1. ZrNbF6 [Fm-3m], neutral vacant Zr site (Vac_{Zr}), 32-atom supercell, referenced to the pure elements: r²SCAN (remark: doubtful) ΔEf 0.29 eV
2. VPO5 [C2/m], neutral V vacancy, 28-atom cell, from the pure elements: PBEsol (remark: doubtful) ΔEf 11.84 eV
3. W2Mo2Se5Te3 [Cm], neutral native W interstitial (W_{i}), 24-atom supercell, referenced to the pure elements: SCAN (remark: doubtful: it includes the strain energy of another functional's geometry) ΔEf 4.96 eV
4. Mg2STe [P3m1], neutral Mg vacancy (next to 1 S and 3 Te), 36-atom cell, from the pure elements: r²SCAN ΔEf 4.12 eV
5. Zn2InGa3O8 [R-3m], neutral interstitial Li atom (Li_{i}), 28-atom supercell, referenced to the pure elements: PBE ΔEf 0.06 eV
6. La2Pd2ZnSn [Pc], neutral antisite Pd on the Sn sublattice (Pd_{Sn}), 24-atom supercell, referenced to the pure elements: vdW-DF-cx (remark: doubtful: it includes the strain energy of another functional's geometry) ΔEf 0.05 eV
7. Hf4ZrCN4 [Cm], neutral vacant N site (Vac_{N}) (site 3 of 4), 30-atom supercell, referenced to the pure elements: PBEsol ΔEf 3.53 eV
8. InGaTe2 [P-6m2], neutral In vacancy, 32-atom cell, from the pure elements: PBE+D3(BJ) (remark: doubtful) ΔEf 1.68 eV
9. NbGe2 [P3212], neutral Nb-on-Ge antisite, 27-atom cell, Ge-rich: PET-MAD-S 1.6 (machine-learned potential) ΔEf 1.92 eV
10. Zn3S2Se [P3m1], neutral vacant Zn site (Vac_{Zn}) (site 2 of 6), 36-atom supercell, referenced to the pure elements: PBEsol ΔEf 3.59 eV
11. GeSiCSn [P3m1], neutral vacant Sn site (Vac_{Sn}) (site 2 of 3), 36-atom supercell, referenced to the pure elements: PBEsol ΔEf -1.26 eV
12. GeSi6 [Cm], neutral vacant Si site (Vac_{Si}) (site 1 of 12), silicon-rich, 42 atoms/cell: LDA (remark: doubtful: it includes the strain energy of another functional's geometry) ΔEf 2.85 eV
13. sulvanite-type copper tantalum sulfide [P-43m], neutral native S interstitial (S_{i}), 32-atom supercell, referenced to the pure elements: PBE ΔEf 1.37 eV
14. PbSi2Ge3 [P3m1], neutral Ge-on-Pb antisite, 24-atom cell, from the pure elements: PET-OMAD-S (machine-learned potential) ΔEf -0.85 eV
15. ordered Ga0.75Al0.25N [Cm], neutral vacant Ga site (Vac_{Ga}) (site 3 of 6), 32-atom supercell, referenced to the pure elements: PET-OMat-S+D3(BJ) (machine-learned potential) ΔEf 7.60 eV
16. Sc3InAlN5 [R3m], neutral Al-on-Sc antisite (site 3 of 3), 30-atom cell, from the pure elements: LDA ΔEf 2.21 eV